Computed values

Crystal; Symmetry; Theory; Density [g cm⁻³]; Average nearest-neighbor distance [Å]; a [Å]; Lattice constant c [Å]; Al–neighbour distance averaged over the 8 closest atoms [Å]; Si–neighbour distance averaged over the 8 closest atoms [Å]
Nb₂Ir₆AlSi₃; No. 107; r2SCAN meta-GGA; 14.32; 2.554; 4.061; 20.39; 2.554; 2.528